Computed values

At the SevenNet-0 (machine-learned potential) level, Ba2ZrSnO6 (P4/mmm) shows a cell volume per atom of 15.1 Å^3/atom.

At the LDA+U level, zincochromite (ZnCr2O4) (remark: not the ground state) shows a maximum atom-resolved spin moment of 2.928 μ_B.

At the PBE0@PBE level, Sn3Ge2SiN8 (Pm) shows a theoretical direct band gap of 3.067 eV.

At the RPBE level, a sheet of FeI2 (+1.2% biaxial strain in its plane) shows a net magnetic moment μ of 1.33 μ_B/atom.